Calculations on B–F bond cleavage in [BF₃-F]⁻ by OH⁻ in aqueous solution (with 3 extra water molecules treated explicitly, 1 mol L⁻¹ etchant, direct pathway involving no adduct) with DLPNO-CCSD(T)/CBS//B3LYP-D4 plus ωB97M-V/SMD solvation (remark: this method missed its lab check; the change with temperature is unreliable; continuum solvation is poor at so high a charge) yield a log₁₀(k_TST/s⁻¹) per bond (80 °C, [etchant] = 1 M) of -17.8.